Computed values

FE Hf$_{0.5}$Zr$_{0.5}$O$_2$(111) (Pca2_1) between (111)-oriented iridium plates with no voltage across them (6 cation planes thick, ordered alloy, fcc Ir strained to fit the film, abrupt single-domain model, polarization counted from cubic fluorite, with 1/2 O added for each outermost cation at its top interface, polarized away from the top interface, at the interface that the polarization points away from) was studied in r2SCAN+rVV10 (remark: not checked against measurements), where its 2D density of O(film)···Ir(electrode) close contacts equals 17.7 per nm², its shortest contact distance between film O and electrode Ir atoms equals 2.01 Å, its interatomic distance averaged over O(film)···Ir(electrode) contacts equals 2.08 Å, its 2D density of Hf(film)···Ir(electrode) close contacts equals 4.4 per nm², its shortest contact distance between film Hf and electrode Ir atoms equals 3.43 Å and its interatomic distance averaged over Hf(film)···Ir(electrode) contacts equals 3.53 Å.